- BaCuB2O5 (C2, no. 5): r2SCAN shear modulus μ 26.2 GPa, Young's modulus E 68.8 GPa, Poisson's ratio (μ) 0.32, calculated density 4.24 g/cm³, bulk modulus B 55.7 GPa, universal anisotropy index (5G_V/GR + KV/KR − 6) 2.3
- BaRuF6 (P-1, no. 2): r2SCAN magnetization 0.20 T
- Pd8Ga2Al (C2/m, no. 12): r2SCAN average volume of palladium atoms by Bader partitioning 16.6 Å³, average volume of gallium atoms by Bader partitioning 11.3 Å³, average volume of aluminum atoms by Bader partitioning 6.9 Å³
- Ba4Ir (I41/amd, no. 141): r2SCAN calculated density 5.13 g/cm³
- Y4Ni3Pd (Pmm2): r2SCAN ε2 at 0.5 eV excluding the intraband (Drude) term 35, ε2 at 0.75 eV excluding the intraband (Drude) term 32, ε2 at 1 eV excluding the intraband (Drude) term 27, ε2 at 1.25 eV excluding the intraband (Drude) term 31, ε2 at 1.5 eV excluding the intraband (Drude) term 25, ε2 at 2 eV excluding the intraband (Drude) term 17
- Na4LaY3Te8 (R-3m): r2SCAN+rVV10 mean Bader charge on sodium atoms 0.86 e, mean Bader charge on lanthanum atoms 1.74 e, mean Bader charge on yttrium atoms 1.88 e, mean Bader charge on tellurium atoms -1.35 e
- BaCa2Ag (Immm, no. 71): r2SCAN nearest-neighbour bond length d(Ca–Ag) 3.13 Å, nearest-neighbour bond length d(Ba–Ag) 3.64 Å
- Fe3CoAs8 (P2/m, no. 10): r2SCAN Co-site Vzz 6.74 ×10²¹ V/m², cobalt electric field gradient (EFG) asymmetry parameter 0.99, magnitude of the Co quadrupole coupling constant 68.4 MHz, frequency of the uppermost Co NQR line 13.1 MHz
- HfTi2InN (P4/mmm, no. 123): r2SCAN reflectivity for light of wavelength 450 nm 52 %, reflectivity for light of wavelength 550 nm 54 %, reflectivity for light of wavelength 633 nm 43 %, reflectivity for light of wavelength 650 nm 43 %
- Ba2MnNpS5 (Cmc21, no. 36): r2SCAN+rVV10 shifted to the HSE06 gap static index of refraction (electronic only) 2.35, electronic part of the relative permittivity (εel) 5.53, refractive index at 589 nm 2.54, optical anisotropy Δn in the long-wavelength limit 0.149, birefringence at 589 nm 0.240, optical absorption edge at 1 μm⁻¹ (direct transitions only) 2.33 eV
- BiCdSe2I (C2/m, no. 12): r2SCAN+rVV10 electron effective mass m* 0.31 m₀
- Au2InGa2 (P21/m, no. 11): r2SCAN reflectivity for light of wavelength 450 nm 74 %, reflectivity for light of wavelength 550 nm 74 %, reflectivity for light of wavelength 633 nm 74 %, reflectivity for light of wavelength 650 nm 73 %
- CaCoRuB2 (I-4m2): r2SCAN nearest-neighbour bond length d(Co–B) 2.02 Å, nearest-neighbour bond length d(Ru–B) 2.02 Å, nearest-neighbour bond length d(Ca–Co) 3.10 Å
- Y3InN (Pm-3m): r2SCAN mean interband ε″ (800–2500 nm) 5.0
- C10H22Cl4N2Pt (P21/c, no. 14): r2SCAN+SOC r²SCAN bandgap including SOC 2.46 eV
- Ag4SnSb (P4mm): r2SCAN worst-axis ρ0λ 19.6 ×10⁻¹⁶ Ω m²
- HgBeS2 (Cm, no. 8): r2SCAN convex hull distance ΔE_hull 78 meV/atom, crystal binding energy relative to isolated atoms 3.20 eV/atom, calculated density 5.88 g/cm³, E_form (SOC) -0.662 eV/atom
- Y6PtTe2 (P-62m): r2SCAN+rVV10 plasma frequency ωp 2.21 eV, Fermi velocity vF (rms) 2.55 ×10⁵ m/s, resistivity–mean free path product (ρλ) 29.5 ×10⁻¹⁶ Ω m², minimum plasma energy ħω_p 1.38 eV, ħω_p (max) 3.30 eV, resistivity–mean free path product along the best axis 14.8 ×10⁻¹⁶ Ω m²
- Zr2Fe3Rh (P63/mmc, no. 194): r2SCAN plasma frequency ωp 2.60 eV, Fermi velocity vF (rms) 2.38 ×10⁵ m/s, resistivity–mean free path product (ρλ) 18.6 ×10⁻¹⁶ Ω m², minimum plasma energy ħω_p 2.56 eV, ħω_p (max) 2.62 eV, resistivity–mean free path product along the best axis 18.1 ×10⁻¹⁶ Ω m²
- Ca2PtCu (Amm2, no. 38): r2SCAN ΔEf -0.61 eV/atom
- BaNiGa (C2/m): r2SCAN+rVV10 ε2 at 3 eV excluding the intraband (Drude) term 7.3, ε2 at 5 eV excluding the intraband (Drude) term 4.5
- BaSr2MgSe4 (Cmcm, no. 63): r2SCAN+rVV10 Ba-site Vzz -3.48 ×10²¹ V/m², barium electric field gradient (EFG) asymmetry parameter 0.57, magnitude of the Ba quadrupole coupling constant 19.9 MHz, frequency of the uppermost Ba NQR line 10.4 MHz, Sr-site Vzz 2.51 ×10²¹ V/m², strontium electric field gradient (EFG) asymmetry parameter 0.13
- Co5Ir2 (C2/m, no. 12): r2SCAN computed band gap in the presence of spin-orbit coupling 0.00 eV
- La3MgAg2 (P4/mmm, no. 123): r2SCAN B0 46 GPa
- KY(CN2)2 (Pbcn, no. 60): r2SCAN convex hull distance ΔE_hull 0.0 meV/atom, crystal binding energy relative to isolated atoms 5.81 eV/atom, calculated density 2.67 g/cm³
- MgCrAu6 (P4/mmm, no. 123): r2SCAN occupation n_3d per Cr atom 5.0, centre of gravity of the occupied Cr 3d states with respect to the Fermi energy -1.48 eV, occupation n_5d per Au atom 9.8, centre of gravity of the occupied Au 5d states with respect to the Fermi energy -4.76 eV
- YBi3O4Cl4 (Pmm2): r2SCAN+rVV10 me* along a 0.32 m₀, me* along b 0.32 m₀, c-axis electron effective mass 0.46 m₀
- Sr4Pd5P5 (Cmcm, no. 63): r2SCAN average volume of strontium atoms by Bader partitioning 17.8 Å³, average volume of palladium atoms by Bader partitioning 21.2 Å³, average volume of phosphorus atoms by Bader partitioning 21.4 Å³
- CsAg2CuS2 (C2/m, no. 12): r2SCAN+rVV10 shifted to the HSE06 gap optical absorption edge at 1 μm⁻¹ (direct transitions only) 3.16 eV, computed E_onset − Eg 0.52 eV, optical absorption edge at 10 μm⁻¹ (direct transitions only) 3.35 eV, α at 589 nm (direct transitions only) 0.00 per μm, ideal solar cell efficiency η (thickness L = 0.5 μm, direct absorption) 2.4 %
- Y6MgZn5 (Immm, no. 71): r2SCAN N_4d(EF) of Y in states/(eV·Y atom) 1.34, N_3d(EF) of Zn in states/(eV·Zn atom) 0.021
- Rb2KCeCl6 (P21/c, no. 14): r2SCAN+U nearest-neighbour bond length d(Ce–Cl) 2.76 Å, nearest-neighbour bond length d(K–Cl) 3.08 Å, nearest-neighbour bond length d(Rb–Cl) 3.29 Å
- Cs3Ta5O14 (P31m, no. 157): r2SCAN convex hull distance ΔE_hull 122 meV/atom, crystal binding energy relative to isolated atoms 6.57 eV/atom, calculated density 6.01 g/cm³, E_form (SOC) -2.860 eV/atom